Simulation summary

Q: What does r²SCAN give for Sb1 Se3 Y1 (R3m)?
A: The cell volume per atom is 28.5 A^3/atom.

Task: estimate the r²SCAN result for the (110) surface of Fe1 Mn3 (Immm).
Answer: specific surface energy 2.14 J/m²

Task: estimate the r²SCAN result for Cu2 Hg1 S1 Si1 Te3 (Cm).
Answer: theoretical density 6.23 g cm⁻³, energy relative to competing phases 50 meV per atom and crystal binding energy relative to isolated atoms 3.05 eV atom⁻¹

Q: What does r²SCAN give for As1 P1 Sn1 Zn1 (I212121)?
A: The theoretical density is 5.04 g cm⁻³, the energy relative to competing phases is 5 meV per atom and the crystal binding energy relative to isolated atoms is 3.01 eV atom⁻¹.

Q: What does HSE give for Ag1 Br2 Se6 (P-1)?
A: The cell volume per atom is 30.5 A^3/atom.

Task: estimate the HSE result for strontianite (SrCO3) (Pnma).
Answer: calculated band gap E_g 6.44 eV

Q: What does r2SCAN+rVV10 give for La5 Te7 (C2/m)?
A: The calculated band gap E_g is 0.00 eV.

Task: estimate the linear response in r2SCAN result for Cd1 O2 Sc2 (I4/mmm).
Answer: electron-phonon coupling constant λ 0.28

Q: What does r2SCAN, quasi-harmonic to first order give for Ga1 La3 O6 (Cmc21)?
A: The r2SCAN-calculated average linear thermal expansivity at T = 300 K is 9.2 ×10⁻⁶ K⁻¹, the mean α_L (r²SCAN, 300–1000 K) is 10.2 ×10⁻⁶ K⁻¹, the average Grüneisen parameter at 300 K (r2SCAN) is 1.54 and the isochoric temperature derivative of pressure at 300 K from r2SCAN is 3.33 MPa/K.

Q: What does r2SCAN with the coupling to phonons give for Ag1 Sc2 Si2 (P4/mbm)?
A: The γ (r2SCAN, with SOC correction if any) is 8.78 mJ/(mol K²).

Task: estimate the r2SCAN+rVV10 result for the (110) surface of Bi3 O7 Ta1 (P-1) (remark: perhaps lowered by a distortion).
Answer: specific surface energy 0.71 J/m²

Task: estimate the optB86b-vdW result for Mo1 Nb3 Se8 (Pm).
Answer: total magnetic moment per atom 0.00 μB/atom

Q: What does r2SCAN, from the Fermi surface give for In3 Mg2 Pd3 (R-3m)?
A: The average unscreened plasma frequency is 6.23 eV.

Q: What does r2SCAN+rVV10 give for Ir1 Se5 Y6 (C2/m)?
A: The width of the photon-energy range with indefinite permittivity is 0.00 eV, the CIE 1976 a,b chroma is 10, the CIE 1976 lightness (L*) is 58, the CIELAB a* is 10, the b* value is 2 and the smallest principal plasma frequency ħω_p is 1.70 eV.

Task: estimate the HSE result for La4Bi2O9 (P1).
Answer: calculated band gap E_g 3.65 eV

Task: estimate the DD-r2SCANH with spin-orbit coupling result for Ge2 Mg1 O5 (Cmcm).
Answer: calculated band gap E_g 5.86 eV

Task: estimate the r²SCAN result for Bi2 La4 O1 (I4/mmm).
Answer: bulk modulus B_0 63 GPa

Q: What does r²SCAN give for Y4SbSe3 (R-3m)?
A: The total magnetic moment per atom is 0.00 μB/atom.

Task: estimate the r²SCAN result for Al1 Cu1 Ge1 Te4 (I-4) (carriers: holes, per-atom: 0.05).
Answer: r2SCAN superconducting transition temperature at a doping of 0.05 holes per atom 0.0 K, superconducting T_c from an anisotropic r2SCAN calculation at a hole concentration of 0.05 per atom 0.0 K, EPC constant λ at a p-type doping level of 0.05 holes/atom (r2SCAN) 0.24 and logarithmic average phonon frequency ω_log at 0.05 holes per atom in r2SCAN 9.2 meV

Q: What does r²SCAN give for K2CrO4 (Pnma)?
A: The total magnetic moment per atom is 0.00 μB/atom.

Q: What does r2SCAN+rVV10 give for the (22-1) surface of TlSeS (C2) (remark: perhaps lowered by a distortion)?
A: The specific surface energy is 0.33 J/m².

Task: estimate the r²SCAN result for Hg2 Nb2 O7 (Fd-3m).
Answer: theoretical density 8.06 g cm⁻³, energy relative to competing phases -11 meV per atom and crystal binding energy relative to isolated atoms 5.06 eV atom⁻¹

Task: estimate the r2SCAN, from the optical spectrum result for Co1 Si3 Tb1 (I4mm).
Answer: intraband plasma frequency 4.10 eV

Task: estimate the r2SCAN+rVV10 result for half-Heusler ScPtSb (F-43m).
Answer: E_form -1.29 eV atom⁻¹